Calculated properties

formula, symmetry, system, experiment, method, remark, calculated energy gap [eV]
HgInGaTe4, I-4, -, -, GW (G0W0@PBE), -, 1.0
Bi4Sb4Te5Se7, P2/m, -, -, hybrid DFT (HSE06), "doubtful: the step to a band edge, which was taken from another method's bands, may not hold here", 0.0
δ-AuSn(101̄0) surface, P6₃/mmc, film thickness 15.3 Å, "bulk AuSn (B8_1, P63/mmc): band gap = 0 eV (a metal, no gap)", DFT (r2SCAN), -, 0.0
zirconium nitride (ZrN), P6₃/mmc, "(101̄0) surface plane, film thickness 8.3 Å", "bulk ZrN (phase not stated): band gap = 0 eV (metallic, no gap)", DFT-PBE, -, 0.0
hexagonal PtSn(101̄0) surface, -, film thickness 3.6 Å, "bulk PtSn (B8_1, P63/mmc): band gap = 0 eV (a metal, no gap)", DFT (r2SCAN), -, 0.0
layered LiMoO2, R-3m, "(11-20) surface, 8.3 Å film", -, DFT-PBE, -, 0.0
NiCuAl, Imm2, "(010) surface, 9.8 Å film", -, DFT-PBE, -, 0.0
ordered Al₀.₂₅In₀.₅Ga₀.₂₅Se, -, sheet, -, hybrid DFT (HSE06), -, 2.4
alpha-germanium telluride(112̄0) surface, R3m, film thickness 6.2 Å, bulk GeTe (R3m): optical gap = 0.5 eV, HSE06@PBE, -, 0.8
cubic diamond (carbon), -, "(111) surface plane, H-capped slab of thickness 8.2 Å", "bulk C (diamond, Fd-3m): band gap = 5.3 eV (300 K)", HSE03, -, 3.4
Pt5NiSi3, Amm2, "(010) surface, 5.6 Å film", -, DFT-PBE, -, 0.0
monoclinic InGaO₃(100) surface, C2/m, film thickness 19.1 Å, "bulk InGaO3 (β-Ga2O3 type, C2/m): band gap = 3.3 eV (approximate)", DFT-PBEsol, -, 1.7
CuPt-ordered In₀.₅Ga₀.₅P(112̄0) surface, R3m, film thickness 8.0 Å, "bulk In0.5Ga0.5P (CuPt-ordered, R3m): band gap = 1.8 eV (298 K, approximate, spontaneously ordered sample)", PBE+D3, -, 1.3
SnGePI, -, sheet, -, HSEsol, -, 1.4
YPtCd, -, "(110) film, approximately 8 Å thick, with Zn on the outermost Cd sites", -, optB88-vdW, -, 0.0
In₂GaP₃(100) surface, Imm2, film thickness 4.0 Å, -, GLLB-SC, -, 3.0
TaW₃Ag(010) surface, Cm, film thickness 9.1 Å, -, DFT-PBE, -, 0.0
Sr₂HfO₄, Pbam, -, -, LAK, -, 4.0
NbS2, P-3m1, "sheet, 2 layers", "bulk NbS2 (phase not stated): band gap = 0 eV (a metal, no gap)", vdW-DF, -, 0.0
HfSnO4, Cmmm, "(100) surface, 10.3 Å film", -, DFT-PBE, -, 1.0
ordered In₀.₇₅Ga₀.₂₅Te, Pm, "sheet, 2-layer", -, HSE06@PBE, -, 1.5
AuSn2, Pbca, "(100) surface, 7.1 Å film", "bulk AuSn2 (Pbca): band gap = 0 eV (a metal, no gap)", DFT (LDA), -, 0.0
InAl₄GaN₆, P1, -, -, HSE06@PBE, -, 3.9
Ga5P4As, R3m, -, "GaP0.8As0.2 (alloy, F-43m): band gap = 2.06 eV (polycrystal, indirect, photovoltaic and luminescence)", PBE+D3, -, 1.4